Computed values

SnGe3Se3Te [No. 6] by HSE06 => theoretical smallest direct gap 1.123 eV